Computed values

[DFT-HSE06] adsorbed F atom on suspended monolayer GeSe with the puckered, black-phosphorus-like structure (remark: such values missed their lab check): trap level E_t − E_v (1+/1-) = 0.70 eV, trap depth E_c − E_t (1+/1-) = 1.20 eV, (+1/-1) charge transition level relative to the vacuum level = -4.41 eV